BaScGeF (space group P4/nmm) by DFT (r2SCAN) (remark: doubtful) -> harmonic mean of the directional hole effective masses 1.123 mₑ
ordered InSe0.5S0.5 (space group #187), +2% (0001) biaxial strain by r2SCAN+D4 -> average volume per atom 29.0 A^3/atom
MgCd2Y3Au2Ag (space group #40) by DFT-PBEsol -> ΔEf -0.61 eV per atom
Sb2AsTe2 (space group C2/m) by OFR2 (remark: doubtful: it includes the strain energy of another functional's geometry) -> ΔEf -0.04 eV per atom
Fe3Pt12Al (space group #123) by HISS (remark: not the ground state) -> density of states within about 0.4 eV of the Fermi energy 0.252 states/eV per atom, spin polarization near EF -19.17 %, maximum site-projected spin moment 3.899 Bohr magnetons
CaRu2BGe2 (space group #123) by PET-OMAD-S (machine-learned potential) -> ΔEf -0.50 eV per atom
LaZr2Pb (space group #63) by MACE-MPA-0 (machine-learned potential) -> ΔEf -0.33 eV per atom
Ti6Si2BC (space group #12) by PET-OMat-S (machine-learned potential) -> average volume per atom 13.9 A^3/atom
Ta2O5 (space group P-1) by r2SCAN+D3(BJ) -> electron effective mass m* 1.24 mₑ
SrCuF6 (space group #166) by WC (remark: doubtful: it includes the strain energy of another functional's geometry) -> ΔEf -2.24 eV per atom
InAl3N3Sb (space group #156) by rev-vdW-DF2 -> lattice constant a 3.142 Å, lattice parameter c 14.11 Å, volumetric mass density 4.950 g cm⁻³, average distance from each atom to its closest neighbor 2.056 Å
TiCoCuNi (space group F-43m) by DFT (LDA) -> theoretical band gap Eg 0.00 eV